Calculated properties

- wz-AlN with a cation-site Yb concentration of 8.33%, zero stress, single Al<sub>44</sub>Yb<sub>4</sub>N<sub>48</sub> SQS, homogeneous polarization switching via the nonpolar h-BN-like phase: HSE06 on r2SCAN+rVV10 geometries (remark: 4f levels left out) theoretical band gap (at the transition state) 4.16 eV
- Ruddlesden-Popper phase Sr<sub>3</sub>Ti<sub>2</sub>O<sub>7</sub>, (001) film clamped to the lattice of SrVO3, space group Ccce: HSE06 on r2SCAN+rVV10 geometries (remark: not checked against measurements) theoretical band gap 3.62 eV
- polar orthorhombic (Pca21) ZrO2 with Ca on 3.12% of the cation sites and compensating vacancies on 1.56% of the O sites, clamped to the polar phase's (001) plane at +2% biaxial strain, in its own lowest orientation, one quasi-random Zr31CaO63 cell: r2SCAN+rVV10 (remark: not checked against measurements) theoretical band gap (counting any defect levels) 3.91 eV
- ilmenite phase of CaGeO<sub>3</sub>, relaxed to zero stress, R-3 symmetry: HSE06 on r2SCAN+rVV10 geometries (remark: not checked against measurements; the ilmenite-type cell's phonons weren't tested) theoretical band gap 5.88 eV
- zinc blende AlN with B on 12.5% of the cation sites, stress-free, one quasi-random Al42B6N48 cell: HSE06 on r2SCAN+rVV10 geometries (remark: this method missed its lab check) theoretical band gap (counting any defect levels) 4.41 eV
- wz-GaN with a cation-site Er concentration of 8.33%, stress-free, Ga<sub>44</sub>Er<sub>4</sub>N<sub>48</sub> SQS supercell, one configuration: HSE06 on r2SCAN+rVV10 geometries (remark: this method missed its lab check; 4f levels left out) theoretical band gap (counting any defect levels) 3.23 eV
- polar orthorhombic (Pca21) HfO<sub>2</sub> with Sr on 3.12% of the cation sites and compensating vacancies on 1.56% of the O sites, (111)-oriented film at -3% epitaxial strain, biaxial, one Hf<sub>31</sub>SrO<sub>63</sub> special quasirandom structure, uniform switching in which polar layers become spacers and vice versa: HSE06 on r2SCAN+rVV10 geometries theoretical band gap (at the transition state) 5.44 eV
- rocksalt-structured AlN with substitutional Ga at a cation fraction of 16.7%, stress-free, Al<sub>40</sub>Ga<sub>8</sub>N<sub>48</sub> SQS supercell, one configuration: r2SCAN+rVV10 (remark: the same calculation in HSE06 missed its lab check) theoretical band gap (counting any defect levels) 4.19 eV
- rutile TiO<sub>2</sub> supercell (16 formula units) with 1 La and 1 Ta substituting for Ti atoms, lowest-energy configuration found, zero stress, space group P1: HSE06 on r2SCAN+rVV10 geometries (remark: not checked against measurements; the rutile cell is partly reconstructed; the rutile cell can't hold a distortion that may lower it) theoretical band gap 3.54 eV
- wurtzite AlN co-doped with Li (4.17% of cation sites) and Ta (4.17% of cation sites), stress-free, Al<sub>44</sub>Li<sub>2</sub>Ta<sub>2</sub>N<sub>48</sub> SQS supercell, one configuration: r2SCAN+rVV10 (remark: the same calculation in HSE06 missed its lab check) theoretical band gap (counting any defect levels) 2.83 eV
- cerium-doped tetragonal-phase Hf<sub>0.5</sub>Zr<sub>0.5</sub>O<sub>2</sub> (P42/nmc), doping level 37.5% of cation sites, stress-free, Ce<sub>12</sub>Hf<sub>10</sub>Zr<sub>10</sub>O<sub>64</sub> SQS supercell, one configuration: r2SCAN+rVV10 (remark: not checked against measurements) theoretical band gap (counting any defect levels) 2.33 eV
- Gd,Ce-codoped t-HfO<sub>2</sub> (P42/nmc) with 6.25% Gd and 3.12% Ce on the cation sublattice and 1.56% of O sites vacant for charge compensation, stress-free, Hf<sub>29</sub>Gd<sub>2</sub>CeO<sub>63</sub> SQS supercell, one configuration: HSE06 (remark: not checked against measurements; the tetragonal cell is distorted, and is tetragonal only on average; 4f levels left out) theoretical band gap (counting any defect levels) 4.04 eV
- an SnS-type monolayer of SnSe, at +2% strain along the armchair axis with the other axis held, relaxed from a polar start: HSE06 on r2SCAN+rVV10 geometries (remark: not checked against measurements) theoretical band gap 1.68 eV
- α-In<sub>2</sub>Se<sub>3</sub> homobilayer in the AbBcA BaCcB configuration with both tetrahedrally coordinated sides at the outer surfaces, biaxial strain ε = +2%, site order: bottom to top, uppercase = anion: HSE06 on r2SCAN+rVV10 geometries (remark: not checked against measurements) theoretical band gap 1.18 eV
- the 180° domain wall on (31-40) in wurtzite BN, an IDB* with a kink every 3½ cells, whose step moves those kinks, at +2% biaxial strain across the polar axis: HSE06 on r2SCAN+rVV10 geometries (remark: not checked against measurements; small changes of the gap are unreliable) theoretical band gap (of a single domain, on the supercell's k-mesh) 6.73 eV, theoretical band gap (with the walls, on the supercell's k-mesh) 6.68 eV, valence band edge relative to a single domain's -0.01 eV, conduction band edge relative to a single domain's -0.07 eV
- α-PbO2-type TiO2 with 1 Sn for Ti in 16 formula units, stress-free, space group C2: HSE06 on r2SCAN+rVV10 geometries (remark: not checked against measurements; the α-PbO2-type cell's phonons weren't tested) theoretical band gap 4.14 eV
- rutile (110) TiO<sub>2</sub>/ZrO<sub>2</sub> SL, periodic 2/2 stack of cation planes, vanishing stress tensor, sp. gr. P-1: DD-PBE0 on r2SCAN+rVV10 geometries (remark: not checked against measurements) theoretical band gap 3.95 eV
- bilayer of WSSe (Se-W-S from the bottom) on MoSSe (S-Mo-Se from the bottom) in AbA BaB stacking, stacking order: bottom → top, anions: uppercase, in-plane lattices: strained to match: LDA (remark: not checked against measurements) theoretical band gap 1.27 eV
- wurtzite GaN with B on 2.08% of the cation sites, stress-free, one quasi-random Ga47BN48 cell, uniform polarization reversal through the layered hexagonal structure: HSE06 on r2SCAN+rVV10 geometries theoretical band gap (at the transition state) 2.84 eV
- antipolar orthorhombic (Pbca) ZrO<sub>2</sub> doped with 3.12 cat.% Sr, charge-compensated by oxygen vacancies on 1.56% of the O sites, lattice-matched to the polar phase's (111) plane under -3% biaxial strain, own minimum-energy orientation, cation disorder from a single Zr<sub>31</sub>SrO<sub>63</sub> SQS: HSE06 on r2SCAN+rVV10 geometries (remark: not checked against measurements) theoretical band gap (counting any defect levels) 5.43 eV
- TiO<sub>2</sub> in the rutile structure with Te occupying 4 of the Ti sites in 8 formula units, space group P1, single quasi-random configuration, relaxed stress-free cell: DD-PBE0 on r2SCAN+rVV10 geometries (remark: not checked against measurements; functionals give different forms of the rutile cell) theoretical band gap 3.32 eV
- TiO<sub>2</sub>/ZrO<sub>2</sub> superlattice (anatase structure, (100) orientation), periodic 2/1 stack of cation planes, vanishing stress tensor, sp. gr. C2/m: HSE06 on r2SCAN+rVV10 geometries (remark: not checked against measurements) theoretical band gap 3.93 eV
- polar orthorhombic (Pca21) ZrO<sub>2</sub> with Ba on 3.12% of the cation sites and compensating vacancies on 1.56% of the O sites, (001)-oriented film at -3% biaxial strain, single Zr<sub>31</sub>BaO<sub>63</sub> special quasirandom structure: HSE06 on r2SCAN+rVV10 geometries (remark: not checked against measurements) theoretical band gap (counting any defect levels) 5.30 eV
- polar orthorhombic (Pca21) HfO2 with Sn on 6.25% of the cation sites, stress-free, one quasi-random Hf30Sn2O64 cell: HSE06 on r2SCAN+rVV10 geometries (remark: not checked against measurements) theoretical band gap (counting any defect levels) 5.58 eV
- polar orthorhombic (Pca21) HfO2 with Ce on 6.25% of the cation sites, with the dopants filling adjacent cation planes in turn, normal to the polar phase's c axis, stress-free, Hf30Ce2O64 cell, uniform polarization reversal with oxygen crossing the cation planes, through Pbcm: HSE06 on r2SCAN+rVV10 geometries theoretical band gap (at the transition state) 3.83 eV
- polar orthorhombic (Pca21) HfO2 with V on 6.25% of the cation sites and N on 3.12% of the anion sites, stress-free, one quasi-random Hf30V2O62N2 cell, uniform polarization reversal through the tetragonal structure: HSE06 on r2SCAN+rVV10 geometries theoretical band gap (at the transition state) 3.46 eV
- In/Nb co-doped tetragonal HfO<sub>2</sub> (P42/nmc) with 12.5% In and 12.5% Nb on the cation sites, stress-free, Hf<sub>24</sub>In<sub>4</sub>Nb<sub>4</sub>O<sub>64</sub> SQS supercell, one configuration: HSE06 on r2SCAN+rVV10 geometries (remark: not checked against measurements; the tetragonal cell is distorted, and is tetragonal only on average) theoretical band gap (counting any defect levels) 4.78 eV
- polar orthorhombic (Pca21) HfO<sub>2</sub> with Mg on 3.12% of the cation sites and compensating vacancies on 1.56% of the O sites, (111)-oriented film at -3% biaxial strain, single Hf<sub>31</sub>MgO<sub>63</sub> special quasirandom structure: HSE06 on r2SCAN+rVV10 geometries (remark: not checked against measurements) theoretical band gap (counting any defect levels) 5.42 eV
- polar orthorhombic (Pca21) HfO2 with Y on 3.12% of the cation sites, Sc on 3.12% of the cation sites and compensating vacancies on 1.56% of the O sites, stress-free, one quasi-random Hf30YScO63 cell: HSE06 on r2SCAN+rVV10 geometries (remark: not checked against measurements) theoretical band gap (counting any defect levels) 5.08 eV
- Ruddlesden-Popper Sr2TiO4 with 2 Ba for Sr in 4 formula units, lowest arrangement found, stress-free, space group Pmma: DD-PBE0 on r2SCAN+rVV10 geometries (remark: not checked against measurements) theoretical band gap 3.73 eV
- tetragonal (P42/nmc) HfO2 with Al on 12.5% of the cation sites and compensating vacancies on 3.12% of the O sites, with the dopants filling adjacent cation planes in turn, normal to the polar phase's c axis, stress-free, Hf28Al4O62 cell: HSE06 on r2SCAN+rVV10 geometries (remark: not checked against measurements; the tetragonal cell is distorted, and is tetragonal only on average) theoretical band gap (counting any defect levels) 5.99 eV
- Al,W-codoped polar orthorhombic Hf<sub>0.5</sub>Zr<sub>0.5</sub>O<sub>2</sub> (Pca2₁) with 12.5% Al and 6.25% W on the cation sites, stress-free, Hf<sub>13</sub>Zr<sub>13</sub>Al<sub>4</sub>W<sub>2</sub>O<sub>64</sub> SQS supercell, one configuration: r2SCAN+rVV10 (remark: not checked against measurements) theoretical band gap (counting any defect levels) 2.76 eV